First-principles data

With LDA (VWN), we obtain for GaBi (P4/mmm) (on the lattice of GaSb) a density of states within about 0.2 eV of the Fermi level of 0.464 states/eV per atom and a mean Fermi velocity of 10.35 10⁵ m/s.